Simulation summary

r2SCAN+D3(BJ) gives As1 Ga1 P1 Tl1 (Pmm2, #25) (uniaxially strained by +2% along [001]) (remark: without LO-TO splitting) a highest zone-center phonon of 325 cm-1. GGA-PBE gives C5 Ti8 (R-3m, #166) (biaxial ε$_{∥}$ = -2.4%, (0001) plane) a strain normal to the (0001) plane of 1.323 %. GGA-PBE gives Al1 Ga2 In3 N6 (P3m1, #156) a volume of 13.7 Å³/atom. GGA-PBE predicts that O8 Ru1 Ti1 W2 (Pm, #6) (biaxial ε$_{∥}$ = +0.5%, (001) plane) has a lattice constant a of 4.857 Å, a lattice constant b of 2.870 Å, a lattice constant c of 9.600 Å, a density of 8.001 g/cm³, a mean distance to the nearest neighbour of 1.937 Å and a shortest distance from W to its first shell of neighbours of 1.852 Å. PET-OMat-S (machine-learned potential) gives C1 Re2 Si1 Y1 (Cmcm, #63) (uniaxially strained by +0.75% along [100]) a volume of 15.8 Å³/atom. revPBE predicts that Mg4 Se1 Te3 (P3m1, #156) (biaxial ε$_{∥}$ = +1%, (0001) plane) has a computed band gap of 2.11 eV. WC predicts that Cd3Se3O10 (P21) (remark: doubtful: it includes the strain energy of another functional's geometry) has a formation energy of -0.96 eV/atom. PBE0 gives O6 Sc2 Sn1 Sr1 (R32, #155) a computed smallest direct gap of 3.656 eV. r2SCAN+D3(BJ)-ATM predicts that Ag3 Cu3 Sn2 (P4mm, #99) has a computed band gap of 0.00 eV. PBE+D4 gives Ba2 Bi1 (I4/mmm, #139) a volume of 44.8 Å³/atom. GGA-PBEsol gives Hf1 Si4 Ti3 (Pm, #6) (uniaxially strained by -3% along [100]) a computed band gap of 0.00 eV. r2SCAN meta-GGA gives C1 Ti1 W1 (P3m1, #156) (10 GPa) (remark: without LO-TO splitting) a highest zone-center phonon of 710 cm-1.